Simulation summary

We ran r2SCAN meta-GGA on an O atom (bonded to 1 In and 3 Zn; 3.17 Å from the defect) at an O vacancy (charge 0; the missing O was bonded to 1 In and 2 Zn; nearest metals Zn at 1.7 Å, Zn at 1.8 Å, In at 1.8 Å, In at 3.2 Å and Ga at 3.5 Å) in amorphous In-Ga-Zn oxide (In:Ga:Zn = 3:1:2) (remark: not checked against measurements; a learned potential made the glass; with the core hole its sign may differ) and found that its ΔEB(O 1s, initial state) with respect to the pristine-film O average is -0.49 eV and its ΔEB(O 1s, initial state) with respect to the same site in the defect-free cell is 0.04 eV. We ran RPBE on a Si dangling bond (backed by three Si) near the interface of Al2O3 on Si(001) (0.5 Å into the Si from interface 2, the lower (001) face of Si against Al2O3, total charge 0, reaction: Si-H + H2O → Si-OH + H2) (remark: one path at one site in one model; the reactants have a lower arrangement; not checked against measurements) and found that its forward barrier height is 1.49 eV and its EFS − EIS is -0.51 eV.